Q: What does MS-PBEl give for zinc incorporated on the niobium sublattice (site 3 of 3) in Nb5Si3 (Fmmm, No. 69) (1 in 20)?
A: The D(E) averaged from about 0.4 eV below to about 0.4 eV above EF is 0.382 states/eV per atom.

Q: What does r2SCAN+D4 give for Ruddlesden-Popper Rb3Cd2Cl7?
A: The electron effective mass is 0.45 m0.

Task: estimate the r2SCAN meta-GGA result for lead incorporated on the silver sublattice in Y3Ag2Al (P4/mmm, No. 123) (1 in 8).
Answer: D(E) averaged from about 0.4 eV below to about 0.4 eV above EF 0.637 states/eV per atom

Task: estimate the DFT-LDA result for neutral antisite aluminum on the phosphorus sublattice (next to 4 Al) in GaAl5P2As4 (P3m1, No. 156) (48-atom cell) (remark: doubtful).
Answer: net magnetic moment of the simulation cell (spin only) 0.213 μ_B and largest atomic spin magnetic moment 0.073 μ_B

Q: What does DFT (PBEsol) give for V8N (P42/mnm, No. 136)?
A: The average volume per atom is 12.1 Å³/atom.

Q: What does r2SCAN meta-GGA give for HfZr3Nb2V2N8 (P1, No. 1)?
A: The formation energy is -1.54 eV per atom.

Q: What does WC give for mercury incorporated on the silver sublattice in AgBiF5 (C2/c, No. 15) (1 in 4)?
A: The D(E) averaged from about 0.4 eV below to about 0.4 eV above EF is 0.209 states/eV per atom.

Q: What does DFT (PBEsol) give for a (001)-oriented film of VRh (about 13 Å thick (on the ordered crystal's own axes), with Ru for the outermost Rh)?
A: The mean NN distance is 2.550 Å, the thickness excluding van der Waals radii is 10.68 Å and the nearest-neighbour distance from a substitution site to the rest of the slab is 2.588 Å.